Calculated properties

r2SCAN + Kubo-Greenwood on PBEsol geometries run on nickel monosilicide (NiSi) (Pnma, No. 62), Pt randomly substituted for Ni, 6% of Ni sites, equivalent to 3.1 per 100 total lattice sites, no thermal vibrations, isotropic average (remark: not checked against measurements; the extrapolation to zero broadening is over 20% unsure) finished: residual electrical resistivity = 7.0 micro-ohm cm, concentration-normalised residual resistivity of the defects = 2.2 μΩ cm per % of sites
LDA + Kubo-Greenwood on PBEsol geometries run on aluminium (Al) (Fm3̄m, No. 225), P randomly substituted for Al, defect-to-lattice-site ratio 2.9:100, frozen ions, orientationally averaged (remark: not checked against measurements) finished: residual electrical resistivity = 5.7 micro-ohm cm, concentration-normalised residual resistivity of the defects = 2.0 μΩ cm per % of sites
r2SCAN + Kubo-Greenwood on PBEsol geometries run on copper (Cu) (Fm3̄m, No. 225), Si randomly substituted for Cu, defect-to-lattice-site ratio 2.9:100, frozen ions, orientationally averaged (remark: not checked against measurements) finished: residual electrical resistivity = 7.9 micro-ohm cm, concentration-normalised residual resistivity of the defects = 2.7 μΩ cm per % of sites
PBEsol + Kubo-Greenwood run on Ta (Im-3m), randomly placed interstitial H atoms, 12.0 per 100 lattice sites, atoms at rest, averaged over directions (remark: not checked against measurements) finished: residual electrical resistivity = 7.7 micro-ohm cm, concentration-normalised residual resistivity of the defects = 0.64 μΩ cm per % of sites
PBEsol + Kubo-Greenwood run on ruthenium monoaluminide (RuAl) (Pm3̄m, No. 221), vacancies created by randomly removing Al atoms, 12% of Al sites, equivalent to 6.1 per 100 total lattice sites, no thermal vibrations, isotropic average (remark: not checked against measurements; run without spin, though such a defect may be magnetic) finished: residual electrical resistivity = 39.0 micro-ohm cm, concentration-normalised residual resistivity of the defects = 6.4 μΩ cm per % of sites
PBEsol + Kubo-Greenwood run on rhodium aluminide (RhAl) (Pm3̄m, No. 221), randomly distributed C interstitials, defect-to-lattice-site ratio 11.8:100, frozen ions, orientationally averaged (remark: not checked against measurements; a cell changed shape, which a film might not allow; not fully relaxed) finished: residual electrical resistivity = 137 micro-ohm cm, concentration-normalised residual resistivity of the defects = 12 μΩ cm per % of sites
r2SCAN + Kubo-Greenwood on PBEsol geometries run on amorphous Mo80N20, melt-quenched, atoms at rest (remark: this method missed its lab check on glasses; a learned potential made the glass) finished: residual electrical resistivity = 126 micro-ohm cm
r2SCAN + Kubo-Greenwood on PBEsol geometries run on Rh (Fm-3m), randomly placed Al atoms on Rh sites, 2.9 per 100 lattice sites, atoms at rest, averaged over directions (remark: not checked against measurements) finished: residual electrical resistivity = 9.4 micro-ohm cm, concentration-normalised residual resistivity of the defects = 3.3 μΩ cm per % of sites